Computed values

Compound & Symmetry & Case & Functional & Remark & Result \\
\hline
isolated tantalum adatom on Ru(0001) at full hydrogen coverage of the fcc hollows & - & - & rev-vdW-DF2 & the same calculation in r2SCAN+rVV10 missed its lab check on metal adatoms; the adatom is metastable, as it's lower once it enters or rearranges the surface & ΔE$_{ads}$ from the free atom (negative = exothermic) -5.964 eV \\
ZnInGaO4 & R3m & vacancy on O's site, ordered model, (1 Ga + 3 Zn)-coordinated O site, charge +2 & HSE06 & its small supercell probably lowers the symmetry; a lower structure may have been missed; this charge state may not be the stable one & shortest vacancy–Ga distance 2.27 Å; distance of the 2 nearest-neighbour Zn atoms from the vacant lattice site 2.34 Å; 3rd shortest vacancy–Zn distance 2.39 Å; distance of the 3 nearest-neighbour O atoms from the vacant lattice site 2.51 Å \\
Si(100)-(2×1) with H-Si-Si-H dimers versus OH-terminated amorphous SiO$_2$ (4.1 groups/nm²) & - & initial uptake of tricarbonyl(trimethylenemethane)ruthenium after the inhibitor butylphosphonic acid (100 Pa; a full layer wherever it stays), precursor at 10 Pa & transition-state theory on rev-vdW-DF2//r2SCAN+rVV10 (no better than guessing on published processes) & this method missed its lab check on sticking probabilities; first steps on ideal surfaces, not a film's selectivity; one patch of a glass that a learned potential made; the reference surface relaxed to a lower form; the slab has a lower form; this approach missed its lab check on selectivity; uptake on H-terminated Si is rough; uptake on SiO2 may be too high & log10 uptake rate ratio (H-terminated Si/SiO$_2$) at 150 °C 4.8; log10 uptake rate ratio (H-terminated Si/SiO$_2$) at 250 °C 4.3 \\
wurtzite GaN & P63mc & Au on Ga's site, charge +1, 3 unpaired electrons, no free-carrier scattering, 1e20 defects/cm³, averaged over directions & PBEsol (partly with r2SCAN force constants) + T-matrix and Boltzmann transport & the same calculation in r2SCAN missed its lab check on dopants that give free carriers; the defect's scattering is probably a little low; leaves out scattering by the defect's spin or reorientation; from a small supercell, whose images affect the defect strongly & κ$_L$ (300 K, defect IFC perturbation only) 127 W m⁻¹ K⁻¹ \\
Si(100)-(2×1), with one OH and one H on each dimer, and every OH on the same side of the row & - & Mo atom (in ClMoO2; bonded to 2 O and Cl, and to O of the surface) of the adsorbed product of the step O-H* + MoO2Cl2 → O-MoO2Cl* + HCl, coverage 0.85 per nm² & r2SCAN ΔSCF on r2SCAN+rVV10 geometries & its lab check passed, but had no case like this; its calibration, in a metal, may not carry over; the product may have lower forms; less sure, as electrons probably drifted into a level that the hole pulls down; functionals disagree widely; less sure for a transition metal in a compound & molybdenum 3d5/2 ionisation energy referred to the adsorbate-free surface's vacuum level after calibration against a single measured line 236.22 eV \\
aqueous cleavage of the Si-O bond of SiF2-O in the ring SiF2O(SiH2O)3 (a cluster model of SiO2) by HF with H3O⁺ & - & 3 further explicit waters, etchant at 1 mol/L, its parts already together, associative path & ωB97M-V/SMD//B3LYP-D4 & this method missed its lab check & E$_{el}$(reactant complex) − E$_{el}$(separated reactants) -26.9 kJ/mol; ΔE$_{elec}$ of TS1 (Si–F formation, H transfer) vs. separated reactants -24.3 kJ/mol; E$_{el}$(INT1, adduct) − E$_{el}$(separated reactants) -57.6 kJ/mol; relative electronic energy of TS2 (H transfer, separated reactants as zero) -22.1 kJ/mol; E$_{el}$(INT2, adduct) − E$_{el}$(separated reactants) -23.8 kJ/mol; E$_{el}$(INT3, adduct) − E$_{el}$(separated reactants) -32.4 kJ/mol \\
Cl substituting for Al at the Σ3 (112)[1-10] symmetric tilt grain boundary in CsCl-type RuAl & - & 1.15 solute atoms per nm² & r2SCAN + Landauer transport & this method missed its lab check on pure metals' clean boundaries; may not be converged & RA_doped − RA_clean 0.115 fΩ m²; AR 0.770 fΩ m²; mean reflection coefficient for electrons 51.2 %; Landauer conductance per unit cross-sectional area 0.6647 ×10¹⁵ S/m² \\
one Ir atom adsorbed on free-standing monolayer graphene with a pentagon-heptagon grain boundary of tilt angle 21.8° & - & - & r2SCAN+rVV10 & this method missed its lab check & maximum binding energy over all sites, relative to the free atom (positive = bound) 1.74 eV; transition-state energy for penetration relative to the free atom 2.08 eV; energy at the most stable site relative to bulk Ir 5.85 eV; energy relative to bulk Ir at the transition state for passing through 9.66 eV; energy at the most stable site relative to an adatom on the pristine sheet -0.55 eV; E$_{TS}$ for penetration vs. adatom on the pristine sheet 3.27 eV \\